crystal & symmetry & system & method & result \\
\hline
BN$_{2}$Sc & R32 & at the lattice parameters of AlBN$_{2}$ & rev-vdW-DF2 & average nearest-neighbor distance 1.583 Å; average nearest-neighbor distance at the 3-coordinate Sc site 1.999 Å \\
Ni$_{3}$Ru$_{2}$Zn & P4/mmm & at the lattice parameters of Fe$_{2}$Ni$_{3}$Zn & PBEsol & average nearest-neighbor distance 2.478 Å; average nearest-neighbor distance at the 12-coordinate Ru site 2.514 Å \\
ordered SnS$_{0.5}$Se$_{0.5}$ & R-3m & under biaxial strain of -1.5% in the (11-20) plane, other dimensions fixed & PBEsol & average nearest-neighbor distance 2.859 Å; shortest S nearest-neighbour distance 2.837 Å; first-shell S bond distance (max.) 2.861 Å \\
S$_{2}$W & - & sheet, uniaxial strain of +3.2% in the sheet plane, transverse to the shortest primitive vector & PBE & average nearest-neighbor distance 2.419 Å; vertical distance between the top and bottom atoms 3.114 Å; shortest W nearest-neighbour distance 2.419 Å; first-shell W bond distance (max.) 2.447 Å; in-plane transverse strain -0.638 % \\
wurtzite MgTe & - & under biaxial strain of +2% in the (11-20) plane, other dimensions fixed & PBEsol & average nearest-neighbor distance 2.821 Å; shortest Mg nearest-neighbour distance 2.821 Å; first-shell Mg bond distance (max.) 2.835 Å \\
Ce$_{3}$Tl & Pm-3m & under biaxial strain of +3% in the (001) plane, other dimensions fixed & PBEsol & average nearest-neighbor distance 3.381 Å; shortest Tl nearest-neighbour distance 3.381 Å; first-shell Tl bond distance (max.) 3.430 Å \\
TiVSnS6 & - & sheet, -1% biaxial strain in its plane & PBEsol & average nearest-neighbor distance 2.379 Å; vertical distance between the top and bottom atoms 2.976 Å; shortest Ti nearest-neighbour distance 2.388 Å; first-shell Ti bond distance (max.) 2.425 Å \\
S$_{4}$SnZr & - & sheet & PBE & average nearest-neighbor distance 2.569 Å; vertical distance between the top and bottom atoms 2.930 Å; a 3.674 Å; b-axis lattice constant 6.468 Å; average nearest-neighbor distance at the 6-coordinate Zr site 2.587 Å \\
Ca$_{2}$ClFeO$_{3}$ & - & sheet, -1% equibiaxial in-plane strain & PBE & average nearest-neighbor distance 2.186 Å; vertical distance between the top and bottom atoms 12.01 Å; shortest Fe nearest-neighbour distance 1.912 Å; first-shell Fe bond distance (max.) 1.940 Å \\
AlCo$_{2}$Pb$_{2}$ & P-3m1 & under biaxial strain of +2% in the (0001) plane, other dimensions fixed & LDA & average nearest-neighbor distance 2.520 Å; shortest Al nearest-neighbour distance 2.430 Å; first-shell Al bond distance (max.) 2.430 Å \\
NbTiN2 & P4/mmm & on the lattice of HfTiN2 & PBEsol & average nearest-neighbor distance 2.183 Å; average nearest-neighbor distance at the 6-coordinate Nb site 2.186 Å \\
Ti3Co3Ge2Si & P-6 & +3% shear strain between [11-20] and [1-100] & PBEsol & average nearest-neighbor distance 2.393 Å; shortest Co nearest-neighbour distance 2.274 Å; first-shell Co bond distance (max.) 2.724 Å \\
Ba2YCu3O8 & P4/mmm & -3% biaxial strain in the (001) plane, other dimensions held & r2SCAN & average nearest-neighbor distance 2.050 Å; shortest O nearest-neighbour distance 1.882 Å; first-shell O bond distance (max.) 2.011 Å \\
TiSi & Cmmm & -3.6% uniaxial strain along [001], other dimensions held & PBEsol & average nearest-neighbor distance 2.567 Å; shortest Si nearest-neighbour distance 2.567 Å; first-shell Si bond distance (max.) 2.757 Å \\
Cd$_{5}$HgS$_{6}$ & P3m1 & at the lattice parameters of Cd$_{5}$HgSe$_{6}$ & PBEsol & average nearest-neighbor distance 2.634 Å; average nearest-neighbor distance at the 4-coordinate S site 2.638 Å \\
Co$_{2}$CuGe$_{2}$Mn & P-3m1 & shear strain of +4.5% between the [1-100] and [0001] directions & PBEsol & average nearest-neighbor distance 2.401 Å; shortest Co nearest-neighbour distance 2.322 Å; first-shell Co bond distance (max.) 2.710 Å \\
ordered Mg$_{0.5}$Zn$_{0.5}$SiO$_{3}$ & Cm & under biaxial strain of +1.5% in the (100) plane, other dimensions fixed & PBEsol & average nearest-neighbor distance 1.718 Å; shortest Mg nearest-neighbour distance 2.005 Å; first-shell Mg bond distance (max.) 2.310 Å \\
C$_{3}$Hf$_{2}$Zr & I4/mmm & at the lattice parameters of Hf$_{2}$TiC$_{3}$ & r2SCAN & average nearest-neighbor distance 2.259 Å; average nearest-neighbor distance at the 6-coordinate Zr site 2.280 Å \\
NbSSe & - & sheet & PBE & average nearest-neighbor distance 2.523 Å; vertical distance between the top and bottom atoms 3.230 Å; a 3.409 Å; average nearest-neighbor distance at the 6-coordinate Nb site 2.547 Å \\
CN$_{5}$Nb$_{5}$Zr & P4mm & uniaxially strained by +1.6% along [001], zero transverse strain & PBEsol & average nearest-neighbor distance 2.190 Å; shortest C nearest-neighbour distance 2.140 Å; first-shell C bond distance (max.) 2.210 Å \\
ordered Hf$_{0.5}$Zr$_{0.5}$Sn$_{0.5}$Si$_{0.5}$O$_{4}$ & Pmmm & shear strain of +2.25% between the [010] and [100] directions & PBEsol & average nearest-neighbor distance 1.962 Å; shortest Zr nearest-neighbour distance 2.039 Å; first-shell Zr bond distance (max.) 2.141 Å \\
ScGa2AlO6 & R3 & -3% biaxial strain in the (0001) plane, other dimensions held & PBEsol & average nearest-neighbor distance 1.883 Å; shortest Al nearest-neighbour distance 1.850 Å; first-shell Al bond distance (max.) 1.943 Å \\
GeOS$_{4}$Ti$_{3}$ & P-6m2 & at the lattice parameters of V$_{3}$GeS$_{4}$O & PBE & average nearest-neighbor distance 2.252 Å; average nearest-neighbor distance at the 5-coordinate Ti site 2.467 Å \\
Fe2PtNi & P3m1 & on the lattice of Ru2PtNi & PBE & average nearest-neighbor distance 2.590 Å; average nearest-neighbor distance at the 12-coordinate Fe site 2.675 Å \\